First-principles data

1. YGaN2 in No. 33: derived from a search for surface states (r²SCAN) (remark: may differ on a face or cut of like energy) fraction of the bulk semilocal band gap retained at the surface 87 %
2. zinc blende InP in No. 216, Cu_i center: the study of a defect (r²SCAN, against HSE06's band edges) defect formation energy for a midgap Fermi level, minimized over the allowed atomic chemical potentials 0.96 eV, interstitial formation energy at mid-gap (elemental reference) 0.96 eV
3. Ce2Ni21B6 (100) surface in No. 225, no spin: DFT-r2SCAN WF 3.3 eV
4. Cd3O2S (010) surface in No. 36: DFT-r2SCAN surface energy per unit area 0.7 J m-2
5. Ti9C2N4 (11-26) surface in No. 165: DFT-PBEsol WF 3.4 eV
6. MnCdBi in No. 129: DFT-r2SCAN net magnetization 0.0 Bohr magnetons per atom
7. 8-MnP4 in No. 15, Fe_Mn center: the study of a defect (r²SCAN, against HSE06's band edges) defect formation energy for a midgap Fermi level, minimized over the allowed atomic chemical potentials 0.37 eV, mid-gap defect formation energy minimised over sites and allowed chemical potentials 0.37 eV
8. stannite CuZn2GaSe4 (102) surface: the study of adsorption in HSE06+D4 (starting from r²SCAN's structures) ΔE_ads(CO) at the HSE06-D4 level -0.69 eV
9. Mo4N3 in P63/mmc: DFT-r2SCAN net magnetization 0.0 Bohr magnetons per atom
10. MgC in Fm-3m: DFT-r2SCAN heat of formation 1.3 eV/atom
11. Na2SrMnV2O8 in No. 14, Si_i center: r²SCAN+U (remark: with one V atom pushed out of its site, with the framework broken) Si–host binding energy for a single guest atom 0.20 eV
12. TlPb2Se3 (103) surface in No. 71, sites: 1: RPA, on RPBE's structures (remark: relaxed again to a volume 10% larger than its try's) RPA adsorption energy of O 2.08 eV
13. CrAl7 in No. 225: r²SCAN, from the Fermi surface average plasma frequency ωp 6.49 eV
14. NaMn7O12 in Im-3: DFT-r2SCAN bulk modulus 215 GPa
15. KSn3As3 in No. 62: the study of doping limits (r²SCAN+rVV10, against HSE06's band edges) n-type doping limit below the conduction band minimum -0.15 eV, p-type doping limit relative to the valence band maximum -0.53 eV
16. full-Heusler Fe2TiSi: r²SCAN+rVV10 heat of formation -0.6 eV/atom